DFT results

r²SCAN predicts that Y6BiSe3S2 (space group C2/m) has a calculated band gap with spin-orbit coupling of 0.00 eV.